polar orthorhombic hafnia (space group Pca21), defect pair of a vacancy on the O sublattice and a C-for-O substitution, most stable geometry for each charge state; HSE06 (remark: its two charges lie on unlike sites or axes; not checked against measurements); (0/2−) charge transition level above the VBM: 4.51 eV; ∂(ε(0/-2) − E_VBM)/∂P: 5 meV/GPa; shift per unit pressure of the (0/-2) trap depth measured from the conduction band edge, EC − ET: 4 meV/GPa
the aqueous cleavage of the Si-O bond of SiH(OH)2-OSiH3 (a cluster model of hydrogen silsesquioxane) by HF with H3O⁺, 3 further explicit waters, etchant at 1 mol/L, its parts already together, an alternative to the lowest path found, associative path; LC-ωPBE-D3(BJ)/SMD//B3LYP-D4 (remark: this method missed its lab check); Gibbs free energy barrier at 25 °C (largest rise from the reactants or any preceding minimum): 66.7 kJ/mol